{"compound": "single Zn atom on free-standing monolayer 1H-WSe2 with a single W vacancy", "system": "where it lands from below", "method": "r²SCAN+rVV10", "remark": "this method missed its lab check", "vertical displacement from the sheet midplane, upward positive [Å]": 0.00}
{"compound": "one In atom on suspended single-layer 1H-MoSe2 with one O substituting for Se on the upper side", "system": "at the transition state for passing through", "method": "r²SCAN+rVV10", "vertical displacement from the sheet midplane, upward positive [Å]": -1.14, "Bader charge of In [e]": 0.78, "Hirshfeld atomic spin moment, In [Bohr magnetons]": 0.06, "net spin moment [Bohr magnetons]": 1, "distance of closest approach between In and Se atoms [Å]": 2.39, "distance of closest approach between In and Mo atoms [Å]": 2.62}
{"compound": "one Co atom on free-standing monolayer 1H-MoTe2 with one Te vacancy in the upper face", "system": "where it lands from above", "method": "r²SCAN+rVV10", "remark": "this method missed its lab check", "vertical displacement from the sheet midplane, upward positive [Å]": 1.23}
{"compound": "single Co adatom on a free-standing h-BN monolayer containing a single N vacancy", "system": "at the transition state for passing through", "method": "r²SCAN+rVV10", "vertical displacement from the sheet midplane, upward positive [Å]": -0.27, "Bader charge of Co [e]": -0.89, "Hirshfeld atomic spin moment, Co [Bohr magnetons]": 0.00, "net spin moment [Bohr magnetons]": 0, "distance of closest approach between Co and B atoms [Å]": 1.73, "E_def of the sheet [eV]": 3.11}
{"compound": "Ga adatom on a free-standing 1H-MoS2 monolayer containing a single top-layer S vacancy", "system": "where it lands from below", "method": "r²SCAN+rVV10", "remark": "this method missed its lab check", "vertical displacement from the sheet midplane, upward positive [Å]": -3.41}
{"compound": "one Ar atom on free-standing monolayer h-BN with a ten-atom hole (two fused rings) whose 8 rim atoms each carry one H", "system": "the relaxed defect's two sides differ, and one is called the upper, at the transition state for passing through", "method": "r²SCAN+rVV10", "height above the sheet's mid-plane [Å]": 0.12, "lateral distance from the defect center [Å]": 0.19, "Bader charge on Ar [e]": -0.01, "distance d(Ar–H) from the guest Ar to the sheet's closest H [Å]": 2.49, "distance d(Ar–N) from the guest Ar to the sheet's closest N [Å]": 3.23, "guest-induced pore widening (mean lateral shift of the nearest atoms away from the guest) [Å]": 0.08}
{"compound": "one Cr atom on free-standing monolayer h-BN with a 21.8° tilt boundary of pentagons and heptagons, with B-B bonds", "system": "where it lands from below", "method": "r²SCAN+rVV10", "remark": "this method missed its lab check", "vertical displacement from the sheet midplane, upward positive [Å]": -2.23}
{"compound": "Cu single atom on free-standing 1L h-BN with a 5-7-7-5 Stone-Wales defect", "system": "at its deepest site", "method": "r²SCAN+rVV10", "remark": "the atom heals the defect", "vertical displacement from the sheet midplane, upward positive [Å]": 2.12, "Bader charge of Cu [e]": 0.01, "Hirshfeld atomic spin moment, Cu [Bohr magnetons]": 0.82, "net spin moment [Bohr magnetons]": 1, "distance of closest approach between Cu and N atoms [Å]": 2.09}
{"compound": "free-standing monolayer 1T-PtSe2 with one Pt vacancy and one adsorbed Au atom", "system": "where it lands from above", "method": "r²SCAN+rVV10", "remark": "this method missed its lab check", "vertical displacement from the sheet midplane, upward positive [Å]": 2.93}
{"compound": "single Pb atom on S-deficient freestanding monolayer 1H-MoS2, two neighbouring S atoms removed from the top surface", "system": "where it lands from below", "method": "r²SCAN+rVV10", "remark": "this method missed its lab check", "vertical displacement from the sheet midplane, upward positive [Å]": -3.46}
{"compound": "InSe monolayer, free-standing, with one top-side Se point vacancy and one Bi atom", "system": "where it lands from below", "method": "r²SCAN+rVV10", "remark": "this method missed its lab check", "vertical displacement from the sheet midplane, upward positive [Å]": -4.06}
{"compound": "one Nb atom on free-standing monolayer 1T-PtSe2 with one Se vacancy in the upper face", "system": "where it lands from above", "method": "r²SCAN+rVV10", "remark": "this method missed its lab check", "vertical displacement from the sheet midplane, upward positive [Å]": 1.11}
{"compound": "lone molybdenum adatom on suspended monolayer 1H-WS2 with one W and three of its coordinating S atoms missing, cut from the upper surface", "system": "at the transition state for passing through", "method": "r²SCAN+rVV10", "remark": "the top is a crossing of two electronic states", "vertical displacement from the sheet midplane, upward positive [Å]": 0.21, "Bader charge of Mo [e]": 0.96, "distance of closest approach between Mo and S atoms [Å]": 2.37, "distance of closest approach between Mo and W atoms [Å]": 2.67, "E_def of the sheet [eV]": 1.35}
{"compound": "one Cu atom on free-standing monolayer 1T-ZrS2 with one S vacancy in the upper face", "system": "where it lands from above", "method": "r²SCAN+rVV10", "remark": "this method missed its lab check", "vertical displacement from the sheet midplane, upward positive [Å]": 1.56}
{"compound": "one Y atom on free-standing monolayer 1H-MoS2 with a vacancy of one Mo and three of its S neighbours (cut from the upper face)", "system": "where it lands from below", "method": "r²SCAN+rVV10", "remark": "this method missed its lab check", "vertical displacement from the sheet midplane, upward positive [Å]": -1.55}
{"compound": "one Zr atom on suspended single-layer h-BN with a 21.8° tilt GB made of 5-7 rings, B-B bonded", "system": "where it lands from above", "method": "r²SCAN+rVV10", "remark": "this method missed its lab check", "vertical displacement from the sheet midplane, upward positive [Å]": 2.09}
{"compound": "V adatom on a free-standing 1H-MoSe2 monolayer containing a single top-layer Se vacancy", "system": "where it lands from below", "method": "r²SCAN+rVV10", "remark": "this method missed its lab check", "vertical displacement from the sheet midplane, upward positive [Å]": -3.04}
{"compound": "single Ir atom on S-deficient freestanding monolayer 1T-PtS2, one S atom removed from the top surface", "system": "at the transition state for passing through", "method": "r²SCAN+rVV10", "vertical displacement from the sheet midplane, upward positive [Å]": 0.17, "Bader charge of Ir [e]": 0.32, "Hirshfeld atomic spin moment, Ir [Bohr magnetons]": 0.02, "net spin moment [Bohr magnetons]": 1, "distance of closest approach between Ir and S atoms [Å]": 2.21, "distance of closest approach between Ir and Pt atoms [Å]": 2.50}
{"compound": "one Na atom on suspended single-layer 1H-MoSe2 with one O substituting for Se on the upper side", "system": "at the transition state for passing through", "method": "r²SCAN+rVV10", "vertical displacement from the sheet midplane, upward positive [Å]": -0.62, "Bader charge of Na [e]": 0.79, "Hirshfeld atomic spin moment, Na [Bohr magnetons]": 0.01, "net spin moment [Bohr magnetons]": 1, "distance of closest approach between Na and O atoms [Å]": 2.14, "distance of closest approach between Na and Se atoms [Å]": 2.48}
{"compound": "single Al atom on free-standing monolayer 1H-WSe2 with a single W vacancy", "system": "where it lands from above", "method": "r²SCAN+rVV10", "remark": "this method missed its lab check", "vertical displacement from the sheet midplane, upward positive [Å]": 0.00}
{"compound": "Sn adatom on a free-standing 1H-MoS2 monolayer containing a single top-layer S vacancy", "system": "where it lands from below", "method": "r²SCAN+rVV10", "remark": "this method missed its lab check", "vertical displacement from the sheet midplane, upward positive [Å]": -3.25}
{"compound": "single Ca atom on free-standing monolayer 1H-WSe2 with a single W vacancy", "system": "where it lands from below", "method": "r²SCAN+rVV10", "remark": "this method missed its lab check", "vertical displacement from the sheet midplane, upward positive [Å]": -3.22}
{"compound": "Hf adatom on a free-standing 1H-MoS2 monolayer containing a single top-layer S vacancy", "system": "where it lands from below", "method": "r²SCAN+rVV10", "remark": "this method missed its lab check", "vertical displacement from the sheet midplane, upward positive [Å]": -2.77}
{"compound": "one boron atom on free-standing single-layer hexagonal BN containing a single nitrogen vacancy", "system": "the relaxed defect's two sides differ, and one is called the upper, at the transition state for passing through", "method": "r²SCAN+rVV10", "remark": "changing places with one of the sheet's atoms may be far easier", "height above the sheet's mid-plane [Å]": 0.00, "Bader charge on B [e]": 0.79, "magnetic moment in the PAW sphere of B [μB]": 0.00, "shortest distance from the guest B to the sheet's B [Å]": 1.58, "maximum atomic displacement Δr_max within the membrane [Å]": 0.50, "distortion energy of the sheet [eV]": 1.53}